Computed values

| formula | space group | system | method | remark | formation energy relative to that of off-center O on Al's site, at the 4e Al site [eV] |
|---|---|---|---|---|---|
| Os2Al3 | I4/mmm | O at a vacancy of Os near Os on Al's site, replacing one 4e Al atom | r²SCAN | not checked against measurements | -0.81 |